Computed values

PBEsol gives Pt3Se6S2 [P1, triclinic] (remark: doubtful: the cell and its end members may not have kept one structure) an energy of mixing ΔE_mix (reference states: Pt3Se8 and Pt3S8, both in space group R-3) of 4.592 meV atom⁻¹.